V-doped β-Ga2O3 (C2/m, 1.67% of Ga sites substituted, 6.3×10²⁰ cm⁻³), neutral impurity under periodic boundary conditions, site surrounded by 6 O, cell held at the undoped r2SCAN lattice, without spin-orbit coupling | r²SCAN (remark: not checked against measurements; one dopant per cell can't show mixed charge states) | host-band free-carrier density normalised to the dopant density: 0.00
P63mc phase of AlN incorporating 3.0×10²¹ S atoms per cm³ in place of 6.25% of its N atoms, periodic charge-neutral doping, pristine r2SCAN lattice constants, SOC not included | HSE06 on r2SCAN geometries (remark: not checked against measurements; one dopant per cell can't show mixed charge states) | host-band free-carrier density normalised to the dopant density: 0.00
InP (F-43m) at a substitutional Sb doping level of 6.1×10²⁰ cm⁻³ (P-site dopant fraction x = 3.12%), periodic doping, neutral charge state, lattice vectors held at pristine r2SCAN+rVV10 values, SOC off | r²SCAN (remark: not checked against measurements) | host-band free-carrier density normalised to the dopant density: 0.00
tellurium-doped 4H-SiC (P6_3mc) with [Te_C] = 3.8×10²⁰ cm⁻³ (0.781% of that sublattice), neutral dopants in a periodic cell, on a hexagonal site adjacent to 4 Si, pure-host r2SCAN lattice, site symmetry m, spin-orbit coupling excluded | r²SCAN (remark: not checked against measurements; another form is close in energy, and other methods may prefer it; one dopant per cell can't show mixed charge states) | host-band free-carrier density normalised to the dopant density: 0.00